{"compound": "Cu2SnS3", "space_group": "Cc", "system": "Ni substituting for Cu (site 2 of 2), site fraction 1/12", "method": "r²SCAN", "lattice constant a [Å]": 6.651, "lattice constant b [Å]": 11.53, "lattice constant c [Å]": 6.641, "mean distance from the doped site to its 4 nearest neighbours [Å]": 2.248, "change in volume per atom [%]": -0.266}
{"compound": "SnZrBr6", "space_group": "R-3", "system": "(11-20) surface plane, 17.1 Å slab", "method": "LDA", "ionization potential [eV]": 6.79}
{"compound": "HfZrCS", "space_group": "R3m", "method": "MACE-MPA-0 (machine-learned potential)", "volume [Å³ per atom]": 15.4}
{"compound": "Fe3Ir", "space_group": "Fm-3m", "method": "PBEsol+DMFT", "largest lasting moment of a d shell in the paramagnet [μB]": 2.428, "largest instantaneous moment of a d shell [μB]": 2.703}
{"compound": "Si4GeSn3", "space_group": "P3m1", "system": "In substituting for Sn (site 1 of 3), 8.33% In", "method": "r²SCAN", "density of states within about 0.4 eV of the Fermi level [states/eV per atom]": 0.117}
{"compound": "Sc2RuIn", "space_group": "P4/mmm", "method": "AM05", "density of states within about 0.2 eV of the Fermi level [states/eV per atom]": 0.347}
{"compound": "BaSrPt2In4", "space_group": "P-1", "method": "PBEsol", "volume [Å³ per atom]": 24.8}
{"compound": "La3CuSiS7", "space_group": "P6_3", "system": "Ga substituting for Si, site fraction 1/4", "method": "PET-OMat-S (machine-learned potential)", "substitution energy [eV]": 0.70}
{"compound": "La2AgF8", "space_group": "C2/m", "system": "(010) surface plane, 16.9 Å slab", "method": "r²SCAN", "work function [eV]": 6.20}
{"compound": "LiCaSb", "space_group": "Pnma", "system": "(001) surface plane, 12.3 Å slab", "method": "PBEsol", "share of 589 nm light that the free film absorbs [%]": 11.25, "share of 193 nm light that the free film absorbs [%]": 12.46}
{"compound": "cubic Laves phase TaCr2", "system": "Li substituting for Cr, site fraction 1/16", "method": "HSE06", "density of states within about 0.4 eV of the Fermi level [states/eV per atom]": 0.451}
{"compound": "SrVP2O8", "space_group": "C2/m", "system": "neutral Sr vacancy, 48-atom simulation cell, with respect to the elemental phases", "method": "r²SCAN", "defect formation energy [eV]": 9.23}
{"compound": "W2Mo4C5Si", "space_group": "P3m1", "system": "vanadium substituting for W (6-fold site), 25% V-doped", "method": "r²SCAN", "density of states within about 0.4 eV of the Fermi level [states/eV per atom]": 0.372}
{"compound": "Fe2Al3Si", "space_group": "Fd-3m", "method": "WC", "remark": "doubtful: it includes the strain energy of another functional's geometry", "energy of formation [eV per atom]": -0.41}
{"compound": "In5As3PSb", "space_group": "P1", "method": "r²SCAN", "density [g/cm³]": 5.424, "mean distance to the nearest neighbour [Å]": 2.625, "lattice constant a [Å]": 6.158, "lattice constant b [Å]": 7.532, "lattice constant c [Å]": 7.540, "mean distance from As to its 4 nearest neighbours [Å]": 2.652}
{"compound": "ordered Mg0.5Cd0.5S", "space_group": "P-4m2", "method": "r²SCAN", "elastic Debye temperature [K]": 271.1}
{"compound": "NbRhP", "space_group": "Pnma", "system": "neutral Nb vacancy, 24-atom cell, from the pure elements", "method": "PBEsol", "defect formation energy [eV]": 1.69}
{"compound": "TaCoGe", "space_group": "F-43m", "system": "Ir substituting for Co, site fraction 1/8", "method": "r²SCAN", "substitution energy [eV]": -0.31}
{"compound": "MgTiZn", "space_group": "P4/nmm", "method": "HSE12s", "density of states within about 0.4 eV of the Fermi level [states/eV per atom]": 0.519}
{"compound": "In4N2PSb", "space_group": "Amm2", "method": "r²SCAN+SOC", "density of states within about 0.4 eV of the Fermi level [states/eV per atom]": 0.160}
{"compound": "Bi2Te2Se", "space_group": "P2_1/m", "system": "(100) surface plane, 12.3 Å slab", "method": "LAK", "electron affinity [eV]": 4.41}
{"compound": "CoPd", "space_group": "P-6m2", "system": "(11-20) surface plane, 4.0 Å slab", "method": "PBEsol", "density of states within about 0.2 eV of the Fermi level [states/eV per atom]": 1.335, "largest spin moment on one atom [μB]": 2.131}
{"compound": "CuAl4", "space_group": "R-3m", "method": "r²SCAN", "density of states within about 0.2 eV of the Fermi level [states/eV per atom]": 0.348}
{"compound": "Ca2Pd4SnSi3", "space_group": "P-4m2", "method": "r²SCAN+rVV10", "density of states within about 0.4 eV of the Fermi level [states/eV per atom]": 0.438}
{"compound": "CuGe", "space_group": "P6_3/mmc", "system": "neutral Ge vacancy, 32-atom supercell", "method": "LDA", "density of states within about 0.4 eV of the Fermi level [states/eV per atom]": 0.335}
{"compound": "Ag6SiGeTe8", "space_group": "Pm", "method": "r²SCAN", "density [g/cm³]": 5.985, "mean distance to the nearest neighbour [Å]": 2.641, "lattice constant a [Å]": 7.394, "lattice constant b [Å]": 8.634, "lattice constant c [Å]": 7.688, "β of the conventional cell [°]": 90.20}
{"compound": "α-SnO", "space_group": "P4/nmm", "system": "Cd substituting for Sn, site fraction 1/16", "method": "r²SCAN", "density of states within about 0.4 eV of the Fermi level [states/eV per atom]": 0.039}
{"compound": "ScSbSe2Te", "space_group": "P1", "system": "neutral Sc vacancy (next to 3 Se and 3 Te), 40-atom cell, from the pure elements", "method": "HSE06+D3(BJ)", "remark": "doubtful: it includes the strain energy of another functional's geometry", "defect formation energy [eV]": 6.02}
{"compound": "Ru7IrSi8", "space_group": "Fmmm", "system": "neutral Ir-on-Si antisite defect (next to 8 Ru), 32-atom simulation cell, with respect to the elemental phases", "method": "r²SCAN", "defect formation energy [eV]": 2.69}
{"compound": "Zn3Mo2O9", "space_group": "P2_1/m", "system": "S substituting for O (site 5 of 7), site fraction 1/36", "method": "DD-r²SCANH", "remark": "doubtful: the step to a band edge, which was taken from another method's bands, may not hold here", "computed widest gap near the Fermi level [eV]": 5.296, "computed gap between filled and empty levels [eV]": 5.296}
{"compound": "Au3Ag5", "space_group": "I-4m2", "system": "(100) surface plane, 4.1 Å slab", "method": "HSE06", "computed band gap [eV]": 0.00}
{"compound": "BaSr2Pd", "space_group": "Cmcm", "system": "(001) surface plane, 10.4 Å slab", "method": "MACE-MPA-0 (machine-learned potential)", "surface energy [J/m²]": 0.25}